Simulation summary

## Fe2MoO6 (I4_122, no. 98)
PBE results
E_f: -1.51 eV atom⁻¹

## CrB-type VB (Cmcm, no. 63)
PBE results
crystal density: 5.65 g/cm³
atomisation energy per atom: 6.67 eV atom⁻¹
D(EF): 0.31 per eV per atom
lab value: density 5.6 g/cm³

## LiMnO3 (C2/m)
r2SCAN+U results
crystal density: 3.62 g/cm³
formation energy with respect to competing phases: 193 meV/atom

## Tl2PdCl4 (P4/mmm, no. 123), gap: HSE06, wavelength: 1550, thickness: 500
PBE with spin-orbit coupling, by independent particles and with the shift to HSE06's gap results
high-frequency dielectric constant in the independent-particle approximation with spin-orbit coupling: 4.25